cubic Pt-Cu compound Pt7Cu (space group Fm-3m, cubic), Mg at the Cu position (Mg_Cu), 1 out of 4 by HISS -> D(E) averaged from about 0.4 eV below to about 0.4 eV above E_F 0.746 states/eV per atom
Pt2GaSi (space group P21/m), neutral Ga interstitial, 32-atom cell, from the pure elements by r²SCAN+SOC (remark: doubtful: it includes the strain energy of another functional's geometry) -> ΔE_f 2.67 eV